When the beryllium-selenium pair (Be_In–Se_P) in InP (defect charge 0, point group C3v) is calculated with DFT (r2SCAN), the Be–P separation averaged over 3 neighbours of the defect's beryllium atom (64-site supercell, single-k-point sampling) is 2.233 Å and the total spin moment m_spin is 0 Bohr magnetons.